DFT results

Q: What does LAK on r²SCAN geometries give for an O atom (bonded to 3 In; 3.44 Å from the defect) at an O vacancy holding one H (charge +1; as H on metal; the missing O was bonded to 3 In and 1 Zn; nearest metals Zn at 1.8 Å, In at 2.1 Å, In at 2.4 Å, In at 2.5 Å and Ga at 3.6 Å) in amorphous-phase InGaZnO4 (remark: such values missed their lab check; a learned potential made the glass)?
A: The C_Q(¹⁷O) is 4.48 MHz.